Simulation summary

MgSe in R3m by r²SCAN (remark: without LO-TO splitting) → highest-frequency Γ mode without LO–TO splitting 324 cm^-1